First-principles data

[rev-vdW-DF2//r²SCAN+rVV10] initially clean anatase TiO2(101) after adsorption of 7.8 HCl/nm², removal of one surface atom as H2O(g), 1.16 nm² supercell (remark: not checked against measurements; an upper bound): removal energy (at the easiest site found, with any ligands taken from the surface) = 0.56 eV
[RPBE//r²SCAN+rVV10] rearranged form of fluorinated β-Ga2O3(010), with terminal F and bridging F, after replacing 2.9 O per nm² by 2 F each, removal of one surface atom as GaF3(g), 1.37 nm² supercell (remark: not checked against measurements; a rebuilt layer, which a real surface needn't reach; an upper bound): removal energy (at the easiest site found, with any ligands taken from the surface) = 1.62 eV
[rev-vdW-DF2//r²SCAN+rVV10] initially clean Cu(110) after adsorption of 11.2 F atoms per nm², removal of one surface atom as CuF(g), 0.72 nm² supercell (remark: not checked against measurements; a rebuilt layer, which a real surface needn't reach; an upper bound): removal energy (at the easiest site found, with any ligands taken from the surface) = 2.91 eV
[HSE06//r²SCAN+rVV10] reconstructed clean β-Si3N4(0001) surface after replacement of 2.7 N atoms per nm² with 3 Cl each, removal of one surface atom as SiCl4(g), 1.50 nm² supercell (remark: not checked against measurements; a rebuilt layer, which a real surface needn't reach; an upper bound): removal energy (at the easiest site found, with any ligands taken from the surface) = 2.74 eV
[rev-vdW-DF2//r²SCAN+rVV10] clean p(2×2)-reconstructed Si(100) surface with asymmetric (buckled) dimers after uptake of 8.5 F atoms/nm², removal of one surface atom as SiF4(g), 1.18 nm² supercell (remark: not checked against measurements; a rebuilt layer, which a real surface needn't reach; an upper bound): removal energy (at the easiest site found, with any ligands taken from the surface) = 3.15 eV
[RPBE//r²SCAN+rVV10] initially bare cubic TaN(100), after replacing 7.8 N per nm² by O, removal of one surface atom as NO(g), 0.77 nm² cell (remark: not checked against measurements; a rebuilt layer, which a real surface needn't reach; an upper bound; its electronic state is in doubt; the starting surface has a lower form): removal energy (at the easiest site found, with any ligands taken from the surface) = 7.40 eV
[RPBE//r²SCAN+rVV10] surface obtained from bare rutile SnO2(110) by removing 4.7 O per nm² and incorporating 2 Cl for every O lost, removal of one surface atom as SnCl4(g), 1.29 nm² supercell (remark: not checked against measurements; an upper bound; sensitive to the slab's thickness): removal energy (at the easiest site found, with any ligands taken from the surface) = 0.06 eV
[HSE06//r²SCAN+rVV10] Si0.5Ge0.5(100)-(2×1), with one H on each dimer atom, after replacing 0.8 H per nm² by Br, removal of one surface atom as SiBr(g), 1.23 nm² cell (remark: not checked against measurements; an upper bound; one random arrangement of the alloy): removal energy (at the easiest site found, with any ligands taken from the surface) = 6.02 eV
[rev-vdW-DF2//r²SCAN+rVV10] initially clean RuAl(110) after adsorption of 4.0 N atoms per nm², removal of one surface atom as Ru(g), 1.00 nm² supercell (remark: not checked against measurements; an upper bound; r2SCAN+rVV10's magnetism here may be an artefact): removal energy (at the easiest site found, with any ligands taken from the surface) = 8.60 eV
[r²SCAN+rVV10] initially bare monoclinic ZrO2(-111), after adsorbing 10.5 HF per nm², removal of one surface atom as ZrF4(g), 1.33 nm² cell (remark: not checked against measurements; a rebuilt layer, which a real surface needn't reach; an upper bound): removal energy (at the easiest site found, with any ligands taken from the surface) = 3.05 eV
[r²SCAN+rVV10] monolayer MoS2 with 5.7 S per nm² replaced by O, removal of one surface atom as SO2(g), 1.40 nm² supercell (remark: not checked against measurements; an upper bound): removal energy (at the easiest site found, with any ligands taken from the surface) = 9.01 eV
[rev-vdW-DF2//r²SCAN+rVV10] initially clean Al(110) after adsorption of 17.8 Br atoms per nm², removal of one surface atom as AlBr2(g), 0.90 nm² supercell (remark: not checked against measurements; a rebuilt layer, which a real surface needn't reach; an upper bound): removal energy (at the easiest site found, with any ligands taken from the surface) = 1.06 eV